r²SCAN run on Ba₂CaLa (space group P4mm) finished: magnetic moment per atom = 0.21 μB/atom
r²SCAN run on Sc₆PdAl₃ (space group P2₁/m) finished: magnetic moment per atom = 0.14 μB/atom
r²SCAN run on HfTi₅In₆ (space group Immm) finished: magnetic moment per atom = 0.00 μB/atom
r²SCAN+U run on GaVF6 (space group R-3) finished: magnetic moment per atom = 0.25 μB/atom
r²SCAN run on PuTc₄As₂ (space group Cmmm) finished: magnetic moment per atom = 0.00 μB/atom
r²SCAN+U run on Cs2Mn(SO4)2·6H2O (space group P21/c) finished: magnetic moment per atom = 0.16 μB/atom
r²SCAN+rVV10 run on Y₄Se₂S (space group R-3m) finished: magnetic moment per atom = 0.17 μB/atom
r²SCAN run on YCu₃Pd₄O₁₂ (space group Im-3) finished: magnetic moment per atom = 0.16 μB/atom
r²SCAN run on CaZr2Ni9 (space group R-3m) finished: magnetic moment per atom = 0.13 μB/atom
r²SCAN+rVV10 run on CsLi₂Cu₂Br₆ (space group P-1) finished: magnetic moment per atom = 0.09 μB/atom
r²SCAN run on TlMnCrSe₃ (space group P2₁/m) finished: magnetic moment per atom = 0.00 μB/atom
r²SCAN run on Co2IrPt3 (space group Cmmm) finished: magnetic moment per atom = 1.00 μB/atom
r²SCAN+U+rVV10 run on NiAu₂F₈ (space group C2) finished: magnetic moment per atom = 0.00 μB/atom
r²SCAN run on Sr₂MnS₂F₂ (space group P-4m2) finished: magnetic moment per atom = 0.00 μB/atom
r²SCAN run on MnPt9Cu2 (space group P4/mmm) finished: magnetic moment per atom = 0.00 μB/atom
r²SCAN+U run on CeCrTiO₆ (space group P4₂nm) finished: magnetic moment per atom = 0.22 μB/atom
r²SCAN run on BaAg3F6 (space group Cmmm) finished: magnetic moment per atom = 0.00 μB/atom
r²SCAN+U run on CeNi(PO4)2 (space group P-3m1) finished: magnetic moment per atom = 0.00 μB/atom
r²SCAN+rVV10 run on TlNpCl₆ (space group P-31c) finished: magnetic moment per atom = 0.25 μB/atom
r²SCAN+U+rVV10 run on TlCdCo₂Br₈ (space group P-1) finished: magnetic moment per atom = 0.00 μB/atom
r²SCAN run on Y₂FeIr₃ (space group R-3m) finished: magnetic moment per atom = 0.00 μB/atom
r²SCAN run on La₄MnOSe₆ (space group P6₃mc) finished: magnetic moment per atom = 0.00 μB/atom
r²SCAN+U+rVV10 run on CeMnBr₆ (space group P-31m) finished: magnetic moment per atom = 0.62 μB/atom
r²SCAN+U run on Ra₃Ta₂VO₉ (space group P-3m1) finished: magnetic moment per atom = 0.00 μB/atom
r²SCAN+rVV10 run on Fr₂NpS₄ (space group I4/mmm) finished: magnetic moment per atom = 0.00 μB/atom
r²SCAN run on Na₂CrZr₂S₆ (space group C2/m) finished: magnetic moment per atom = 0.19 μB/atom
r²SCAN+rVV10 run on ThPu₂Se₃ (space group C2/m) finished: magnetic moment per atom = 0.00 μB/atom
r²SCAN+rVV10 run on La₆CBi₂ (space group Fm-3m) finished: magnetic moment per atom = 0.32 μB/atom
r²SCAN+U run on Nb₂MoO₆ (space group C2/m) finished: magnetic moment per atom = 0.22 μB/atom
r²SCAN run on Na₃BeO₃ (space group P2₁/c) finished: magnetic moment per atom = 0.14 μB/atom
r²SCAN run on Ti₁₂Sb₃Te (space group Pmmm) finished: magnetic moment per atom = 0.60 μB/atom
r²SCAN run on Zr₂CoSi (space group Amm2) finished: magnetic moment per atom = 0.00 μB/atom